crystal, symmetry, case, theory, surface energy γ [J/m2]
Zr2MnFe3 (10-12), "P63/mmc, hexagonal", -, r2SCAN, 2.4
Ag8In7IrTe8Se8 (10-1), "C2, monoclinic", -, r2SCAN+rVV10, 0.4
Mo8Ga41 (10-11), "R-3, rhombohedral", -, r2SCAN, 1.0
La7Cu16InO32 (100), "C2, monoclinic", -, r2SCAN, 1.2
BiSnSe2Br (001), "C2/m, monoclinic", -, r2SCAN+rVV10, 0.2
Tm2S3 (10-1), "P21/m, monoclinic", -, r2SCAN, 0.8
Bi16SiO19(SO3)7, P1, (100) surface, r2SCAN, 0.5
Ca7GaIr16O48 (111), "Cm, monoclinic", -, r2SCAN, 0.9
Mg13Ag3, P-6m2, (011) surface, r2SCAN, 0.8
Zr2Fe3Si (10-12), "P63/mmc, hexagonal", -, r2SCAN, 2.4
Ag2HfBr6 (01-12), "R-3, rhombohedral", -, r2SCAN+D4, 0.2
Ta2B (112), "I4/mcm, tetragonal", -, r2SCAN, 3.4